{"formula": "Ruddlesden-Popper phase Sr2TiO4", "case": "(001) film at -3% biaxial strain, space group Cmce, the ideal Ruddlesden-Popper cell's axes a ≤ b", "xc": "GGA-PBEsol", "remark": "the same calculation in r2SCAN+rVV10 missed its lab check; r2SCAN+rVV10 missed a lab check of how strain shifts anatase's soft mode", "soft-mode frequency (E ∥ a) [cm^-1]": 139, "soft phonon frequency for polarization along b [cm^-1]": 139, "c-axis soft-mode frequency [cm^-1]": 220, "soft-mode dielectric strength normalised to the sum over all polar phonons (E ∥ a)": 0.10, "fractional soft-mode contribution to ε_ion along b": 0.10, "soft-mode fraction of the ionic dielectric tensor component ε_ion,cc": 0.36}
{"formula": "amorphous InGaZnO_x (In/Ga/Zn molar ratio 2/1/2)", "case": "O atom (bonded to 3 In and 1 Ga; 3.11 Å from the defect) at an O vacancy (charge 0; the missing O was bonded to 2 In and 2 Zn; nearest metals In at 2.0 Å, In at 2.2 Å, Zn at 2.6 Å, Zn at 3.1 Å and In at 3.7 Å)", "xc": "r²SCAN", "remark": "such values missed their lab check; a learned potential made the glass; it may ionize in a larger cell", "electric quadrupole coupling constant C_Q of the O-17 nucleus [MHz]": 3.06, "η_Q": 0.61}
{"formula": "H-terminated Si(100)-(2×1), one H per dimer atom", "case": "etch step H2O2(g) → H2O (near the surface, with no covalent bond to it) + O (on a further Si and a further Si), with the surface's Si-Si parted (the first reaction of H2O2 near the Si-Ge back bond of (*Ge)2(*GeH)SiH; Ge in place of three of the site's Si neighbours), 1.18 nm² supercell", "xc": "transition-state theory on RPBE//r2SCAN+rVV10", "remark": "r2SCAN+rVV10 missed its lab check on barriers; another bond may react more easily", "log10 of the rate per vacant site in s⁻¹ for barrier crossing from the gas phase, 1 Torr and 25 °C": -14.2, "log10 of the rate per vacant site in s⁻¹ for barrier crossing from the gas phase, 1 Torr and 250 °C": -7.1, "log10 of the rate per vacant site in s⁻¹ for barrier crossing from the gas phase, 1 Torr and 600 °C": -3.2}
{"formula": "the gas-phase dissociation AlF(NH2)2 → Al(NH2)2 + F", "xc": "ωB97M-V//ωB97X-D3(BJ)", "remark": "not checked against measurements", "BDE at 0 K [eV]": 6.95}
{"formula": "beta-silicon carbide", "case": "interstitial H (H_i), 3C polytype, charge 0, spin 1/2, about Cs symmetry, nucleus: Si with 4 C at 1.87 to 1.90 Å, 2.71 Å from the atom with the most spin, mean of 3 alike", "xc": "HSE", "remark": "this charge is never the stable one; the cell is far too small for this state", "Voronoi spin population of the atom [electrons]": 0.024, "l = 0 projected spin population in the atom's PAW sphere [electrons]": 0.001, "site-projected net spin of p character (PAW sphere) [electrons]": 0.001, "d-projected spin magnetization within the atom's PAW sphere [electrons]": 0.006}
{"formula": "NH3(ads) on O-precovered Ru(0001) with an O areal density of 5.9 × 10^14 cm⁻²", "case": "supercell area of 1.02 nm²", "xc": "rev-vdW-DF2", "smallest bond length between N of the adsorbate and Ru of the surface [Å]": 2.19, "intramolecular N–H bond length of the adsorbed species [Å]": 1.03}
{"formula": "the gas-phase reaction Pb(OH)4 → Pb(OH)3 + OH", "xc": "a collision-limit estimate on CCSD(T)//PBE0-D3(BJ)", "remark": "not checked against measurements", "log10 of an upper bound on the high-pressure rate constant in s⁻¹ at 200 °C": -9.8, "log10 of an upper bound on the high-pressure rate constant in s⁻¹ at 300 °C": -5.0, "log10 of an upper bound on the high-pressure rate constant in s⁻¹ at 400 °C": -1.6}
{"formula": "gallium arsenide", "case": "Pt-on-Ga substitution (Pt_Ga), total magnetization (μB): 2 for q = +1, 3 for q = 0", "xc": "HSE", "remark": "the spin is unsure; such values missed their lab check", "reorganisation energy λ for q = +1, starting at the q = 0 equilibrium geometry [eV]": 0.09, "Huang-Rhys parameter for charge state +1, from the relaxed geometry of charge state 0": 6.5, "effective vibrational quantum ħΩ at charge +1 along the generalized coordinate Q between charge states +1 and 0 [meV]": 12, "reorganisation energy λ for q = 0, starting at the q = +1 equilibrium geometry [eV]": 0.11, "Huang-Rhys parameter for charge state 0, from the relaxed geometry of charge state +1": 7.0, "effective vibrational quantum ħΩ at charge 0 along the generalized coordinate Q between charge states +1 and 0 [meV]": 14}
{"formula": "dissociative ionization of gas-phase HfHF3 by electron impact to give HfHF2⁺ + F + 2e⁻", "xc": "CCSD(T)//ωB97X-D3(BJ)", "remark": "not checked against measurements", "0 K thermochemical threshold energy [eV]": 14.84}
{"formula": "the gas-phase dissociation SiMe2Br⁻ → SiMeBr + CH3⁻", "xc": "ωB97M-V//ωB97X-D3(BJ)", "remark": "not checked against measurements", "ΔE_diss(0 K) [eV]": 3.96}
{"formula": "zinc oxide", "case": "defect pair of a missing Zn atom and a Si-on-Zn substitution (v_Zn–Si_Zn), lowest formation energy configuration for each q", "xc": "HSEsol", "remark": "not checked against measurements", "minimum principal component of the elastic dipole tensor for q = 0 (positive = expansive) [eV]": -4.0, "second-largest principal component of the elastic dipole tensor for charge state 0 (positive if the defect expands the lattice) [eV]": -3.2, "maximum eigenvalue of the elastic dipole tensor P_ij for q = 0 (positive = expansive) [eV]": -0.6}
{"formula": "sapphire (aluminum oxide)", "case": "defect pair of interstitial H and a F-on-O substitution (H_i–F_O), charge -1, spin 1/2, about C1 symmetry, nucleus: Al with 1 H at 1.58 Å and 5 O at 1.88 to 2.15 Å, 3.6 Å from the atom with the most spin", "xc": "PBEsol on HSE06 geometries", "remark": "this charge is never the stable one", "aluminum-27 nuclear quadrupole coupling eQV_zz/h [MHz]": -13.6, "Voronoi spin population of the atom [electrons]": 0.038}
{"formula": "HBr/MgO(100) (5.7 molecules nm⁻² adsorbed on the clean surface)", "case": "1.41 nm² supercell", "xc": "r2SCAN+rVV10", "remark": "a rebuilt layer, which a real surface needn't reach", "change in vacuum level on surface modification, aligned to the potential in the slab interior [eV]": 2.73}
{"formula": "gas-phase protolysis Cu(acac)2 + HI → Cu(acac)I + Hacac", "case": "Hacac: acetylacetone (enol), acac: acetylacetonate", "xc": "PBE0-D3(BJ)//ωB97X-D3(BJ)", "remark": "the same calculation in ωB97M-V missed its lab check on activation energies", "doublet TS enthalpy relative to isolated reactants (T = 298 K) [kJ/mol]": -14.6}
{"formula": "amorphous Ta2O5 with 4.7 OH per nm²", "case": "reaction O-H* + HfCl4 → O-HfCl3* + HCl at a full inhibitor layer of ethanol (bound by EtOH + OH* → C2H5O* + H2O; 4.7 per nm²), less one molecule per cell,, 1.27 nm² cell", "xc": "r2SCAN+rVV10", "remark": "not checked against measurements; one patch of a glass that a learned potential made; the slab has a lower form", "saddle-point energy relative to the isolated reactants [eV]": -1.06, "surface reaction barrier starting from the adsorbed state [eV]": 0.31, "ΔE_TS = E_TS(with inhibitor) − E_TS(without inhibitor), best site on each surface [eV]": 0.32, "reaction energy with the products still adsorbed, referenced to the separated reactants [eV]": -1.53, "ΔE_rxn (separated reactants → separated products) [eV]": -1.45}
{"formula": "aluminum nitride", "case": "defect pair of an O-on-N substitution and a Li-on-Al substitution (O_N–Li_Al), lowest formation energy configuration for each q", "xc": "HSE", "remark": "not checked against measurements", "minimum principal component of the elastic dipole tensor for q = 0 (positive = expansive) [eV]": -1.1, "second-largest principal component of the elastic dipole tensor for charge state 0 (positive if the defect expands the lattice) [eV]": 3.8, "maximum eigenvalue of the elastic dipole tensor P_ij for q = 0 (positive = expansive) [eV]": 5.0}
{"formula": "Ti(C5H5)2Cl2 as a crystalline solid", "case": "molecular crystal, space group P-1, Z = 4 in the primitive cell, hypothetical structure based on the Zr analogue", "xc": "rev-vdW-DF2", "⟨Ti–Cl⟩ [Å]": 2.367, "⟨Ti–C⟩ [Å]": 2.391, "shortest non-bonded Cl...H distance between molecules [Å]": 2.57, "smallest intermolecular C–C separation [Å]": 3.22, "smallest intermolecular H–H separation [Å]": 2.10}
{"formula": "gaseous GeH3Br", "case": "name: bromogermane", "xc": "r2SCAN-D4//ωB97X-D3(BJ)", "remark": "this method's mean absolute error is over its lab check's limit", "ionisation energy (vertical) [eV]": 10.38}
{"formula": "a free-standing (111) film of 5 cation layers cut from monoclinic (P21/c) HfO2", "case": "with 1 NH3 taken up on each face per 49 Å² cell", "xc": "LDA on r2SCAN+rVV10 geometries", "remark": "not checked against measurements; sensitive to the arrangement of H", "absolute vacuum-level difference between the two surfaces [eV]": 0.00}
{"formula": "MeNH2 adsorbed on bare Ge(100), with buckled dimers (p(2×2))", "case": "coverage 0.78 per nm², intact", "xc": "RPA+rSE@PBEsol//r2SCAN+rVV10", "remark": "this method missed its lab check", "adsorption energy E_ads (negative = exothermic) [eV]": -1.42}
{"formula": "single adsorbed tin atom on bare (0001)-oriented theta-TaN terminated by its tantalum plane", "xc": "transition-state theory on RPBE with rev-vdW-DF2's prefactor", "remark": "the same calculation in r2SCAN+rVV10 missed its lab check on barriers; only a scale, as the barrier is under 3 kT", "jump rate per path along the easiest diffusion direction at 400 °C [s⁻¹]": 1.3e+11}
{"formula": "interstitial B in a stack of monoclinic ZrO2(010) between TiN(001) electrodes with 5.5 extra O per nm²", "case": "d = 1.2 Å from the electrode's outermost plane, interface 1, 9.2×10¹³ cm^-2", "xc": "r²SCAN", "remark": "one site in one model; includes a wider rearrangement of the stack; not checked against measurements", "formation energy at the electrode's Fermi level (against α-rhombohedral B) [eV]": -1.33}
{"formula": "unsupported (-111) nanosheet comprising 6 cationic layers of m-HfO2 (P21/c)", "case": "clean surfaces, 2 Sc substituting for Hf and 1 O vacancy per 44 Å² cell, dopants in the surface cation layer", "xc": "one-shot HSE06 on r2SCAN+rVV10 orbitals and geometries", "remark": "the same calculation in r2SCAN+rVV10 missed its lab check", "segregation energy from the film's middle (negative if favorable) [eV per Sc]": -0.662}
{"formula": "Ti-substituted InGaZnO4 (R3m, 11.1% of the In sublattice, 1.4×10²¹ cm⁻³)", "case": "Ga/Zn layer-ordered crystal, periodic neutral dopants, pristine r2SCAN cell, no SOC", "xc": "r²SCAN", "remark": "not checked against measurements", "calculated undoped host band gap [eV]": 1.749}